Simulation summary

Q: What does DFT (r2SCAN) give for an O atom (bonded to 2 Ga and 2 Zn; 3.46 Å from the defect) at an O vacancy holding one H (charge -1; as H on metal; the missing O was bonded to 1 In, 2 Ga and 1 Zn; nearest metals Zn at 1.5 Å, Ga at 1.8 Å, Ga at 2.1 Å, Zn at 2.6 Å and In at 3.6 Å) in amorphous In-Ga-Zn oxide (In:Ga:Zn = 2:3:1) (remark: not checked against measurements; a learned potential made the glass; metals trap two of the electrons, and in HSE06 such forms are almost never as stable as charge +1; without the cell's charged background, about 0.2 eV higher per unit of positive charge; with the core hole its sign may differ)?
A: The O 1s XPS binding energy shift (initial-state approximation) referenced to the mean of all O sites in the defect-free film is -0.01 eV and the ΔE_B(O 1s, initial state) with respect to the same site in the defect-free cell is 0.11 eV.

Q: What does DFT (r2SCAN) give for an O atom (bonded to 3 In; 3.59 Å from the defect) at an O vacancy (charge 0; the missing O was bonded to 1 In and 2 Ga; nearest metals Ga at 1.6 Å, In at 1.7 Å, Ga at 2.4 Å, Zn at 2.6 Å and In at 3.4 Å) in amorphous In-Ga-Zn oxide (In:Ga:Zn = 3:1:1) (remark: not checked against measurements; a learned potential made the glass; with the core hole its sign may differ)?
A: The O 1s XPS binding energy shift (initial-state approximation) referenced to the mean of all O sites in the defect-free film is -0.12 eV and the ΔE_B(O 1s, initial state) with respect to the same site in the defect-free cell is -0.19 eV.